PrAgSe2 (#14) | r2SCAN | elastic shear modulus 24 GPa | Young's modulus 63 GPa
Li12HgCd5S12 (P-42m) | r²SCAN+rVV10 | elastic shear modulus 24 GPa | Young's modulus 62 GPa
PtGe2Se6 (C2/m) | r²SCAN+D4 | elastic shear modulus 23 GPa | Young's modulus 57 GPa
SnV2I6 (#162) | r²SCAN+rVV10 | elastic shear modulus 9 GPa | Young's modulus 23 GPa
Sn3B2S6 (#166) | PBEsol | elastic shear modulus 15 GPa | Young's modulus 39 GPa
TaCo (Pm-3m) | r2SCAN | elastic shear modulus 100 GPa | Young's modulus 261 GPa
Nb2Ni5Cu (#123) | r2SCAN | elastic shear modulus 87 GPa | Young's modulus 231 GPa
SrPd3O6 (#65) | r2SCAN | elastic shear modulus 64 GPa | Young's modulus 170 GPa
Li2Te (dilithium telluride) (#62) | r²SCAN+rVV10 | elastic shear modulus 13 GPa | Young's modulus 34 GPa
Y5NbWO12 (#5) | r2SCAN | elastic shear modulus 76 GPa | Young's modulus 197 GPa
Bi2Ti2O7 (Fd-3m) | r2SCAN | elastic shear modulus 81 GPa | Young's modulus 213 GPa
HfTa2O3(PO4)2F2 (#7) | r²SCAN+rVV10 | elastic shear modulus 54 GPa | Young's modulus 118 GPa
Zr7WB16 (#166) | r2SCAN | elastic shear modulus 238 GPa | Young's modulus 543 GPa
Zr3AsN3 (#12) | r2SCAN | elastic shear modulus 77 GPa | Young's modulus 199 GPa
KLa3GeTe3 (I4132) | r²SCAN+rVV10 | elastic shear modulus 26 GPa | Young's modulus 65 GPa
SnCl4·3H2O (#14) | r²SCAN+rVV10 | elastic shear modulus 7 GPa | Young's modulus 19 GPa